Simulation summary

According to r2SCAN, HfSe (P-6m2) has a minimum optical phonon frequency ω$_{min}$ at the Γ point (imaginary modes negative) of 209.7 1/cm.

According to vdW-DF-cx, W$_3$MoS$_8$ (Imm2) ([100] axis strained uniaxially by -2%) has a hole effective mass m$_h$* harmonically averaged over directions of 0.687 m₀.

According to PBE, HfZrO$_4$ (Pmmn) (under 4.5 GPa) has an electron effective mass of 0.89 m₀.

According to PET-OMat-S (machine-learned potential), Li2Ni3Ga (R-3m) has a minimum optical phonon frequency ω$_{min}$ at the Γ point (imaginary modes negative) of 93.81 1/cm.